As measured, Ag2CdGeS4 (orthorhombic, Pna2_1, Pna21) has a band gap of 2.32 eV. GW (G0W0@r²SCAN) gives Ag2CdGeS4 (I-42m) a calculated minimum direct band gap of 1.89 eV, a calculated Eg (with SOC) of 1.86 eV and a calculated direct gap Eg,dir with spin-orbit coupling included of 1.86 eV.